First-principles data

crystal	system	theory	remark	result
amorphous InGaZnO₄ with 6.9×10¹⁴ OH/cm²	reaction O-H* + Hf(NEtMe)4 → O-Hf(NEtMe)3* + HNEtMe (Hf(NEtMe)4 = tetrakis(ethylmethylamido)hafnium), simulation cell cross-section 2.33 nm²	r2SCAN+rVV10	one patch of a glass that a learned potential made; other bonds change too; the slab has a lower form	H-N distance at the transition state (a bond that the reaction forms) 1.30 Å; Hf-O distance at the transition state (a bond that the reaction forms) 2.91 Å; O-H distance at the transition state (a bond that the reaction breaks) 1.19 Å; Hf-N distance at the transition state (a bond that the reaction breaks) 2.18 Å; lower bound on the transition state's imaginary frequency 664 cm-1; zero-point correction to the transition-state energy (relative to the separated reactants) 0.04 eV
clean c-TaN(100), distorted	reaction Si(nPr)(OMe)3 → C6H15O3Si* + H* (by C-H scission, with the H going to the surface's N; Si(nPr)(OMe)3 = trimethoxy(propyl)silane), simulation cell cross-section 1.54 nm²	r2SCAN+rVV10	a structure isn't fully relaxed; the ideal slab's distortion is peculiar to this cell	H-N distance at the transition state (a bond that the reaction forms) 1.28 Å; C-H distance at the transition state (a bond that the reaction breaks) 1.51 Å; lower bound on the transition state's imaginary frequency 1305 cm-1
clean (100) surface of TiN	reaction Hf(OtBu)4 → C16H35HfO4* + H* (by C-H scission, with the H going to the surface's N; Hf(OtBu)4 = tetrakis(tert-butoxo)hafnium), simulation cell cross-section 1.78 nm²	r2SCAN+rVV10	-	H-N distance at the transition state (a bond that the reaction forms) 1.16 Å; C-H distance at the transition state (a bond that the reaction breaks) 1.62 Å; lower bound on the transition state's imaginary frequency 471 cm-1
amorphous HfO₂ with 6.7×10¹⁴ OH/cm²	reaction C6H4N3* + H* → benzotriazole at a full inhibitor layer of benzotriazole (bound by benzotriazole + OH* → C6H4N3* + H2O; 4.2 per nm²), simulation cell cross-section 1.19 nm²	r2SCAN+rVV10	one patch of a glass that a learned potential made	H-N distance at the transition state (a bond that the reaction forms) 1.27 Å; O-H distance at the transition state (a bond that the reaction breaks) 1.22 Å; N-Hf distance at the transition state (a bond that the reaction breaks, shorter of two) 2.39 Å; N-Hf distance at the transition state (a bond that the reaction breaks, longer of two) 3.07 Å; lower bound on the transition state's imaginary frequency 761 cm-1; zero-point correction to the activation barrier -0.09 eV
dried amorphous SiO2, with strained, exposed Si and 1.4 free OH per nm²	reaction C6H6N* + H2 → aniline + H* at a full inhibitor layer of aniline (bound by aniline → C6H6N* + H*; 1.4 per nm²), 1.45 nm² cell	r2SCAN+rVV10	one patch of a glass that a learned potential made; the slab has a lower form	H-N distance at the transition state (a bond that the reaction forms) 1.24 Å; H-Si distance at the transition state (a bond that the reaction forms) 1.84 Å; H-H distance at the transition state (a bond that the reaction breaks) 1.12 Å; N-Si distance at the transition state (a bond that the reaction breaks) 1.84 Å; lower bound on the transition state's imaginary frequency 1378 cm-1; zero-point correction to the transition-state energy (relative to the separated reactants) 0.10 eV